crystal & space group & method & result \\
\hline
K2SnAsO & P21/m, No. 11 & r²SCAN+rVV10 & DOS at the Fermi level (SOC included) 0.08 per eV per atom \\
Ni-Pd-Pt compound Ni3Pd2Pt & P-1, No. 2 & DFT-r2SCAN & DOS at the Fermi level (SOC included) 0.95 per eV per atom \\
W3Cr2 & P4/mmm & DFT-r2SCAN & DOS at the Fermi level (SOC included) 0.46 per eV per atom; cohesive energy with SOC 5.81 eV/atom \\
Y-Zr-Pb compound YZr2Pb & Cmcm, No. 63 & DFT-r2SCAN & DOS at the Fermi level (SOC included) 0.45 per eV per atom \\
MoRhIr2 & Amm2 & DFT-r2SCAN & DOS at the Fermi level (SOC included) 0.63 per eV per atom \\
BiCu3O6 (bismuth copper oxide) & Cmmm, No. 65 & DFT-r2SCAN & DOS at the Fermi level (SOC included) 0.25 per eV per atom \\
zeta-Cu10Sb3 & - & DFT-r2SCAN & DOS at the Fermi level (SOC included) 0.21 per eV per atom \\
La3IrZn & Fmmm & DFT-r2SCAN & DOS at the Fermi level (SOC included) 0.82 per eV per atom; cohesive energy with SOC 4.36 eV/atom \\
Ca4Au3Ge (calcium gold germanide) & Pmm2, No. 25 & DFT-r2SCAN & DOS at the Fermi level (SOC included) 0.49 per eV per atom \\
Ta2Fe3Si & P63/mmc & DFT-r2SCAN & DOS at the Fermi level (SOC included) 0.95 per eV per atom; cohesive energy with SOC 5.96 eV/atom \\
Rb2PtAs (rubidium platinum arsenide) & Cmcm, No. 63 & r²SCAN+rVV10 & DOS at the Fermi level (SOC included) 0.31 per eV per atom \\
Sr2MnCmO6 & P21/c, No. 14 & r²SCAN+U & DOS at the Fermi level (SOC included) 0.34 per eV per atom \\
Hf2IrSi2 (hafnium iridium silicide) & P4/mbm, No. 127 & DFT-r2SCAN & DOS at the Fermi level (SOC included) 0.43 per eV per atom; cohesive energy with SOC 6.58 eV/atom \\
Mg-Hf-Zn compound Mg2Hf3Zn2 & Cmmm, No. 65 & DFT-r2SCAN & DOS at the Fermi level (SOC included) 0.62 per eV per atom; cohesive energy with SOC 3.54 eV/atom \\
La-Au-Zn compound LaAu3Zn9 & C2/m, No. 12 & DFT-r2SCAN & DOS at the Fermi level (SOC included) 0.40 per eV per atom \\
Sr2PdPtN (strontium palladium platinum nitride) & P4/mmm, No. 123 & DFT-r2SCAN & DOS at the Fermi level (SOC included) 0.27 per eV per atom \\
MgInTe2 (magnesium indium telluride) & R-3m, No. 166 & r²SCAN+rVV10 & DOS at the Fermi level (SOC included) 0.26 per eV per atom \\
MgIrZnSi (magnesium iridium zinc silicide) & P-6m2, No. 187 & DFT-r2SCAN & DOS at the Fermi level (SOC included) 0.17 per eV per atom; cohesive energy with SOC 4.12 eV/atom \\
Ba2IrZn & Amm2 & DFT-r2SCAN & DOS at the Fermi level (SOC included) 0.57 per eV per atom \\
Hf-Zr-Pt compound HfZrPt & Pnma, No. 62 & DFT-r2SCAN & DOS at the Fermi level (SOC included) 0.59 per eV per atom; cohesive energy with SOC 6.44 eV/atom \\
Ca2NiPtO6 & C2/m & r²SCAN+U & DOS at the Fermi level (SOC included) 0.31 per eV per atom \\
Hf-Sn compound Hf5Sn2 & Cmcm, No. 63 & DFT-r2SCAN & DOS at the Fermi level (SOC included) 0.56 per eV per atom \\
Y2RhPtSi4 (yttrium rhodium platinum silicide) & Amm2, No. 38 & DFT-r2SCAN & DOS at the Fermi level (SOC included) 0.32 per eV per atom; cohesive energy with SOC 5.66 eV/atom \\
PbUS3 (lead uranium sulfide) & Pnma, No. 62 & r²SCAN+rVV10 & DOS at the Fermi level (SOC included) 0.44 per eV per atom \\
Ra3U2N6 (radium uranium nitride) & I4/mmm, No. 139 & DFT-r2SCAN & DOS at the Fermi level (SOC included) 0.26 per eV per atom \\
AmMg2FeH8 (americium magnesium iron hydride) & P-3m1, No. 164 & DFT-r2SCAN & DOS at the Fermi level (SOC included) 0.13 per eV per atom \\
Cu-Au-Sn compound CuAuSn2 & P-3m1, No. 164 & DFT-r2SCAN & DOS at the Fermi level (SOC included) 0.32 per eV per atom \\
Y-Rh-Sn compound YRh2Sn4 & Pnma, No. 62 & DFT-r2SCAN & DOS at the Fermi level (SOC included) 0.28 per eV per atom \\
Sc-Sn compound Sc3Sn & P63/mmc, No. 194 & DFT-r2SCAN & DOS at the Fermi level (SOC included) 0.50 per eV per atom \\
La-Co-Au compound La6CoAu2 & P21/c, No. 14 & DFT-r2SCAN & DOS at the Fermi level (SOC included) 0.92 per eV per atom \\
Hf-Ni-Al compound HfNi15Al4 & P4/mmm, No. 123 & DFT-r2SCAN & DOS at the Fermi level (SOC included) 0.56 per eV per atom; cohesive energy with SOC 4.88 eV/atom \\
Sr2CoPtO6 (strontium cobalt platinum oxide) & P-1, No. 2 & r²SCAN+U & DOS at the Fermi level (SOC included) 0.48 per eV per atom \\